[PBEsol+DMFT] Nb2O12Sc5 (space group C2/m, #12): largest lasting moment of a d shell in the paramagnet = 0.032 μB, largest instantaneous moment of a d shell = 1.411 μB, mass enhancement of the quasiparticles = 1.105
[r2SCAN meta-GGA] BaCa2SeO6 (space group R-3), -1% biaxial strain in the (0001) plane: lattice constant a = 5.920 Å, lattice constant c = 13.87 Å, density = 4.643 g/cm³, mean distance to the nearest neighbour = 1.991 Å, shortest distance from Se to its first shell of neighbours = 1.812 Å, longest distance from Se to its first shell of neighbours = 1.812 Å
[rVV10] SSnTe7Zr3 (space group P3m1, #156) (remark: without LO-TO splitting): highest zone-center phonon = 251 cm⁻¹
[GGA-PBEsol] HfPt2 (space group Cmcm, #63): density of states within about 0.2 eV of the Fermi level = 0.643 states/eV per atom, shear modulus (Hill average) = 48.52 GPa, Young's modulus (Hill average) = 135.2 GPa, Drude plasma energy (mean over directions) = 4.494 eV, resistivity times mean free path, ρλ (mean over directions) = 11.65 10⁻¹⁶ Ω m², Poisson's ratio (Hill average) = 0.393
[AM05] CaINSr (space group R-3m, #166): volume = 24.4 Å³ per atom
[r2SCAN meta-GGA] TaMo8 (space group I4/mmm): lattice constant a = 9.498 Å, lattice constant c = 3.165 Å, density = 11.03 g/cm³, mean distance to the nearest neighbour = 2.718 Å, shortest distance from Mo to its first shell of neighbours = 2.692 Å, longest distance from Mo to its first shell of neighbours = 2.767 Å
[AM05] AlWCN (space group P3m1): computed band gap = 0.00 eV
[DFT-LDA] ordered Zr2Si0.5Ge0.5 (space group I422, #97): density of states within about 0.4 eV of the Fermi level = 0.564 states/eV per atom, energy of mixing from Zr2Si and Zr2Ge in the I4/mcm structure = 3.007 meV/atom
[r2SCAN-L] Sc3Ni2Zn (space group P4/mmm), +1.2% biaxial strain in the (100) plane: computed band gap = 0.00 eV
[rVV10] S3Se3SnZr2 (space group P1, #1): shear modulus (Hill average) = 16.35 GPa, Young's modulus (Hill average) = 42.01 GPa, Poisson's ratio (Hill average) = 0.285
[r2SCAN+D3(BJ)-ATM] Br2O2Sr2Zn (space group C2/m, #12), keeping the Sr2ZnO2I2 lattice: lowest optical phonon at the zone centre (negative if imaginary) = 31.02 cm⁻¹, mean electronic relative permittivity = 3.308, long-wavelength refractive index (mean over directions) = 1.819
[optB86b-vdW] MoNbZr (space group Imma, #74) (remark: doubtful: it includes the strain energy of another functional's geometry): formation energy = -0.07 eV per atom
[HSE06 hybrid DFT] LaPdSiZn2 (space group I4mm, #107): computed band gap = 0.00 eV
[HSE06 hybrid DFT] Cl6Cs2NaRh (space group P-3m1, #164) (remark: doubtful): hole mass (harmonic mean over directions) = 3.686 m_e
[EAM (force field)] Au3Ni (space group P4/mmm, #123), (001)-plane biaxial strain: -1.5% (remark: without LO-TO splitting): highest zone-center phonon = 195 cm⁻¹
[PET-OMat-S (machine-learned potential)] ZrPt5As (space group P4/mmm) (remark: without LO-TO splitting): highest zone-center phonon = 226 cm⁻¹